WS2 (tungsten disulfide), S recoil, 2H, struck atom bonded to 3 W, 168-atom supercell, T = 0 K, r2SCAN+rVV10 lattice, kick direction near 3° off [11-20], 47° from pointing at a bonded neighbour, straight-line path 0.2 Å from the S atom 3.2 Å in front, one run after a 24.8 eV kick; PBEsol on r2SCAN geometries (remark: not checked against measurements); max. PE over trajectory frames (perfect lattice taken as zero) 18.89 eV
ordered In0.5Ga0.5As, In recoil, ZB with CuAu ordering, 4 As nearest neighbours, 144-atom cell, 0 K, PKA direction ~3° off [-1-1-1], 67° off the nearest-neighbour bond, straight-line miss distance 2.1 Å at the As atom 4.3 Å ahead, single run at 9.09 eV; r2SCAN molecular dynamics (remark: may be off, as a trajectory didn't conserve energy well); excess potential energy over the defect-free crystal at t = 73.68 fs 4.57 eV; excess potential energy over the defect-free crystal at t = 113.23 fs 5.89 eV; excess potential energy over the defect-free crystal at t = 165.73 fs 6.33 eV; excess potential energy over the defect-free crystal at t = 248.23 fs 7.30 eV; excess potential energy over the defect-free crystal at t = 375.73 fs 6.27 eV; excess potential energy over the defect-free crystal at t = 563.23 fs 5.97 eV
MoS2 (molybdenum disulfide), Mo recoil, 2H stacking, CN = 6 (S), 150-atom cell, 0 K, cell parameters from r2SCAN+rVV10, launched in the [-0.32 1 -0.68 -0.47] direction, 16° off the nearest bond, miss distance 0.7 Å from the S atom 2.3 Å in front, one MD trajectory, 22.6 eV PKA; PBEsol on r2SCAN geometries (remark: not checked against measurements); max. PE over trajectory frames (perfect lattice taken as zero) 17.74 eV
Sb2Te3 (antimony telluride), Te recoil, tetradymite-type (R-3m), 3-fold Sb coordination of the PKA, 140 atoms, 0 K, r2SCAN+rVV10 lattice constants, PKA launched ~3° from the reversed direction of one bond, 86° from the nearest PKA→neighbour bond vector, polar angle 122° from c, passing 1.2 Å from the Te atom 3.7 Å along its path, one run with E_PKA = 11.9 eV; r2SCAN molecular dynamics; excess potential energy over the defect-free crystal at t = 78.66 fs 4.75 eV; excess potential energy over the defect-free crystal at t = 121.04 fs 6.85 eV; excess potential energy over the defect-free crystal at t = 180.47 fs 8.57 eV; excess potential energy over the defect-free crystal at t = 262.97 fs 8.05 eV; excess potential energy over the defect-free crystal at t = 397.97 fs 6.90 eV; excess potential energy over the defect-free crystal at t = 592.97 fs 6.38 eV
AlAs (aluminum arsenide) [F-43m, cubic], As recoil, E_PKA = 32.6 eV, one run, T = 0 K, 144 atoms, CN = 4 (Al), initial velocity ≈3° off [110] and 33° off the PKA→bonded neighbor vector, impact parameter b = 0.2 Å to As 4.0 Å ahead; r2SCAN molecular dynamics; excess potential energy over the defect-free crystal at t = 678.64 fs 15.25 eV; excess potential energy over the defect-free crystal at t = 1013.89 fs 11.79 eV
BN (boron nitride), B recoil, hexagonal BN structure, atom with 3 N neighbours, 192 atoms at 0 K, lattice from r2SCAN+rVV10, recoil direction [-0.46 -0.54 1 -0.4] (46° from a bond), passing 1.0 Å from the N atom 1.0 Å along the path, one run with a 24.8 eV recoil; PBEsol on r2SCAN geometries (remark: not checked against measurements); max. PE over trajectory frames (perfect lattice taken as zero) 19.72 eV
InP (indium phosphide) [F-43m, cubic], P recoil, E_PKA = 17.2 eV, one run, T = 0 K, 144 atoms, CN = 4 (In), initial velocity ≈3° off [110] and 33° off the PKA→bonded neighbor vector, impact parameter b = 0.2 Å to P 4.2 Å ahead; HSE06 on r2SCAN geometries (remark: not checked against measurements); max. PE over trajectory frames (perfect lattice taken as zero) 13.54 eV